Computed values

Task: estimate the PBE+D3(BJ) result for aluminum nitride (-2.4% uniaxial strain along [11-20], other dimensions held).
Answer: hole mass (harmonic mean over directions) 0.700 m_e, energy relative to the unstrained cell 7.155 meV/atom and uniaxial stress, positive in tension -9.389 GPa

Task: estimate the PBE+D4 result for K₄LiGaF₈ (C2/m, No. 12) (remark: doubtful).
Answer: hole mass (harmonic mean over directions) 5.956 m_e

Q: What does PBE give for LiBiSbCl (R3m, No. 160) (at 1 GPa)?
A: The hole mass (harmonic mean over directions) is 0.184 m_e.

Task: estimate the PBE result for PbAl₂ZrO₆ (R32, No. 155).
Answer: hole mass (harmonic mean over directions) 1.252 m_e

Q: What does PBE give for CdZnNbVO₇ (P1, No. 1)?
A: The hole mass (harmonic mean over directions) is 2.522 m_e.

Q: What does mBJ give for Si₂GeO₆ (C222, No. 21) (+2% biaxial strain in the (010) plane, other dimensions held) (remark: doubtful)?
A: The hole mass (harmonic mean over directions) is 3.917 m_e.

Task: estimate the LDA result for witherite (barium carbonate).
Answer: hole mass (harmonic mean over directions) 3.402 m_e

Task: estimate the mBJ result for ilmenite-type magnesium metasilicate (-2% biaxial strain in the (0001) plane) (remark: doubtful).
Answer: hole mass (harmonic mean over directions) 3.810 m_e

Q: What does GLLB-SC give for B₁₂GeC₂ (Cm, No. 8) (+1.2% uniaxial strain along [001]) (remark: doubtful)?
A: The hole mass (harmonic mean over directions) is 0.809 m_e.

Task: estimate the PBEsol result for AuBiS₂ (P-6m2, No. 187).
Answer: hole mass (harmonic mean over directions) 0.466 m_e

Q: What does PBE give for In₂GaAlO₆ (Cm, No. 8) (+0.5% biaxial strain in the (100) plane) (remark: doubtful)?
A: The hole mass (harmonic mean over directions) is 3.711 m_e.

Q: What does PBEsol give for YAlN₂ (R3m, No. 160)?
A: The hole mass (harmonic mean over directions) is 2.164 m_e, the elastic constant C11 is 206.0 GPa, the elastic constant C12 is 86.83 GPa, the elastic constant C13 is 88.60 GPa and the elastic constant C33 is 310.9 GPa.

Q: What does rSCAN give for hafnium germanate (P-4m2, No. 115) (remark: doubtful)?
A: The hole mass (harmonic mean over directions) is 1.646 m_e.

Q: What does LDA give for scandium tantalate (Pnc2, No. 30)?
A: The hole mass (harmonic mean over directions) is 2.463 m_e.

Q: What does LDA give for BaPbZr2O6 (Pmm2) (remark: doubtful)?
A: The hole mass (harmonic mean over directions) is 1.690 m_e.

Task: estimate the PBEsol result for CuAlSn₂P₄ (I-4, No. 82).
Answer: hole mass (harmonic mean over directions) 0.149 m_e